Calculated properties

ωB97M-V//ωB97X-D3(BJ) gives gaseous Fe(acac)2⁻ (quartet, anion of: bis(acetylacetonato)iron) (remark: the doublet is spin-contaminated, so the true gap may differ much; spin-contaminated) a change in electronic energy from quartet to doublet of 0.35 eV. ωB97M-V//ωB97X-D3(BJ) predicts that gaseous CoCp(OH2)⁺ (quartet, cation of: aqua(cyclopentadienyl)cobalt) (remark: the doublet is spin-contaminated, so the true gap may differ much) has a change in electronic energy from quartet to doublet of 0.53 eV. ωB97M-V//ωB97X-D3(BJ) gives gaseous Pd(OH)2⁺ (quartet, cation of: dihydroxopalladium) (remark: the doublet is spin-contaminated, so the true gap may differ much) a change in electronic energy from quartet to doublet of 0.19 eV. ωB97M-V//ωB97X-D3(BJ) predicts that gaseous MoH2Cl2⁻ (quartet, anion of: dichlorodihydridomolybdenum) (remark: the doublet is spin-contaminated, so the true gap may differ much) has a change in electronic energy from quartet to doublet of 0.54 eV. B2GP-PLYP-D3(BJ)//ωB97X-D3(BJ) predicts that gaseous TiCpF⁻ (quartet, anion of: (cyclopentadienyl)fluorotitanium) (remark: the doublet is spin-contaminated, so the true gap may differ much; a ground state's spin is unsure) has a change in electronic energy from quartet to doublet of 0.27 eV. r2SCAN-D4//ωB97X-D3(BJ) predicts that gaseous CoCl(CO)3⁺ (quartet, cation of: tricarbonylchlorocobalt) (remark: a ground state's spin is unsure) has a change in electronic energy from quartet to doublet of -0.23 eV. r2SCAN-D4//ωB97X-D3(BJ) predicts that gaseous RhClBr2⁺ (quartet, cation of: dibromochlororhodium) (remark: a ground state's spin is unsure; the ion may have a lower form) has a change in electronic energy from quartet to doublet of 0.31 eV. r2SCAN-D4//ωB97X-D3(BJ) gives gaseous Co(O2CH)2 (name: bis(formato)cobalt) a change in electronic energy from quartet to doublet of 0.26 eV. r2SCAN-D4//ωB97X-D3(BJ) gives gaseous MoF2(NH2) (name: amidodifluoromolybdenum) (remark: the doublet is spin-contaminated, so the true gap may differ much) a change in electronic energy from quartet to doublet of 0.49 eV. r2SCAN-D4//ωB97X-D3(BJ) gives gaseous MoCp(NO)⁻ (quartet, anion of: (cyclopentadienyl)(nitrosyl)molybdenum) (remark: the doublet is spin-contaminated, so the true gap may differ much) a change in electronic energy from quartet to doublet of 0.36 eV. ωB97M-V//ωB97X-D3(BJ) predicts that gaseous MoCl3(NEt2)⁻ (quartet, anion of: trichloro(diethylamido)molybdenum) has a change in electronic energy from quartet to doublet of 0.42 eV. PBE0-D3(BJ)//ωB97X-D3(BJ) gives gaseous Co(iPr-amd)⁻ (quartet, anion of: (N,N'-diisopropylacetamidinato)cobalt) (remark: the doublet is spin-contaminated, so the true gap may differ much; a ground state's spin is unsure) a change in electronic energy from quartet to doublet of 0.30 eV. B2GP-PLYP-D3(BJ)//ωB97X-D3(BJ) predicts that gaseous RuF(NH2)⁺ (quartet, cation of: amidofluororuthenium) (remark: the doublet is spin-contaminated, so the true gap may differ much; spin-contaminated) has a change in electronic energy from quartet to doublet of 0.25 eV. ωB97M-V//ωB97X-D3(BJ) gives gaseous CoO(OH)2 (name: dihydroxooxocobalt) (remark: the doublet is spin-contaminated, so the true gap may differ much) a change in electronic energy from quartet to doublet of 0.44 eV. r2SCAN-D4//ωB97X-D3(BJ) gives gaseous MoCpBr2 (name: dibromo(cyclopentadienyl)molybdenum) (remark: the doublet is spin-contaminated, so the true gap may differ much) a change in electronic energy from quartet to doublet of 0.26 eV. PBE0-D3(BJ)//ωB97X-D3(BJ) gives gaseous Rh(NH2)⁺ (quartet, cation of: amidorhodium) (remark: the doublet is spin-contaminated, so the true gap may differ much) a change in electronic energy from quartet to doublet of 0.27 eV.